Hf₂P₃I₃ (Pm, #6), (001)-plane biaxial strain: +2%, cell clamped out of plane by PBE+D3(BJ) => energy difference ΔE with respect to the unstrained lattice 4.565 meV atom⁻¹, average in-plane normal stress (+ tensile, − compressive) 1.256 GPa
ThPt2Si2 (I4/mmm), on the lattice of ThNi2Si2 by DFT-PBEsol => avg. NN distance r_NN 2.448 angstrom, avg. NN distance at the Pt site (4 neighbors) 2.384 angstrom
Al₆P₂As₃Sb (Cm, #8), +0.8% strain applied along the [001] axis by hybrid DFT (HSE06) => calculated E_g (direct) 2.087 eV
Sn2Ge2SSe3 (R-3m), +1.6% biaxial strain in the (0001) plane by DFT-PBE => atomic volume 25.1 Å³ per atom
manganese nickel silicide (MnNi₂Si) (P4₂/mmc, #131) by PW91 (remark: not the ground state) => electron spin polarization in an energy window around E_F -30.93 %, highest spin magnetic moment among all atomic sites 3.134 μB
RbCsGe₂Cl₆ (Pm, #6) by DFT-PBEsol (remark: doubtful) => hole effective mass (harmonic mean over directions) 2.125 m₀
magnesium telluride (Fm3̄m, #225), relaxed from the rocksalt structure by DFT-PBEsol => total energy per atom referenced to the zinc-blende (B3) structure -4.03 meV atom⁻¹
molybdenum gallium selenide (Mo₄GaSe₈) (F4̄3m, #216), (001)-plane biaxial strain: +1.6%, cell clamped out of plane by DFT-PBE (remark: doubtful: the smearing may have much effect on the result) => net magnetization 0.09 μB/atom
hafnium tantalum carbide (HfTa₂C₃) (P3̄m1, #164), (0001)-plane biaxial strain: -1.2% by SevenNet-0 (machine-learned potential) => energy difference ΔE with respect to the unstrained lattice 4.177 meV atom⁻¹, average in-plane normal stress (+ tensile, − compressive) -4.846 GPa
lead tin selenide (Pb₄Sn₃Se₇) (R3̄m, #166), (0001)-plane biaxial strain: -1% by DFT (LDA) => a 4.186 angstrom, c 73.36 angstrom, calculated density 7.776 g/cm³, avg. NN distance r_NN 2.967 angstrom, minimum distance from Se to its nearest neighbors 2.942 angstrom, d_max from Se to its first coordination shell 3.013 angstrom
L12 NiPt₃ by DFT (LDA) => incompressibility 291 GPa
titanium molybdenum nitride (TiMoN₂) (P6̄m2, #187), (0001)-plane biaxial strain: -1.5% by DFT (r2SCAN) => atomic volume 9.7 Å³ per atom
IrCs₂Cl₃I₃ (R3m, #160) by DFT-PBEsol (remark: doubtful: the smearing may have much effect on the result) => net magnetization 0.12 μB/atom
scandium aluminum gallium oxide (ScAlGa₆O₁₂) (P1, #1), (001)-plane biaxial strain: +1.5% by DFT (r2SCAN) => calculated band-gap energy 2.98 eV
ordered In₀.₅Ga₀.₅S, sheet, isotropic in-plane strain of -1% by MACE-MPA-0 (machine-learned potential) => lowest zone-center optical phonon frequency (negative if imaginary) 59.60 cm^-1
ordered MgS₀.₂Te₀.₈ (R3m, #160) by PET-OMat-S (machine-learned potential) (remark: without LO-TO splitting) => highest phonon wavenumber at q = 0 (without LO–TO splitting) 354 cm^-1
intermetallic WNi₂Al (Fm3̄m, #225), pressure: 16 GPa by EAM (force field) (remark: without LO-TO splitting) => highest phonon wavenumber at q = 0 (without LO–TO splitting) 329 cm^-1
VSn3S8, sheet, +3% biaxial strain in its plane by rSCAN (remark: doubtful: the cells may be in different spin or electronic states, so their differences needn't come from the stated change) => WF 6.75 eV
TaWSTe₃ (P3m1, #156), pressure: 6 GPa by r2SCAN+rVV10 => DOS near E_F (about ±0.2 eV) 0.826 states/eV per atom
Ga₂RbCsBrCl₅ (Imm2, #44) by TPSS => calculated E_g (direct) 2.010 eV
indium aluminum oxide (InAlO₃) (R3c, #161), (0001)-plane biaxial strain: +2.25% by DFT-PBE => lowest zone-center optical phonon frequency (negative if imaginary) 133.8 cm^-1
scandium lanthanum boride (Sc₃LaB) (Pm3̄m, #221), in the Sc₃LaN lattice by DFT (LDA) => DOS near E_F (about ±0.2 eV) 1.198 states/eV per atom
HgPbSSe (R3m, #160) by DFT-PBEsol => calculated density 6.896 g/cm³, avg. NN distance r_NN 2.672 angstrom, a 4.218 angstrom, c 24.32 angstrom, avg. NN distance at the Hg site (4 neighbors) 2.591 angstrom
iridium molybdenum oxide (IrMoO₅) (Pmma, #51) by optB88-vdW => E_form -1.58 eV atom⁻¹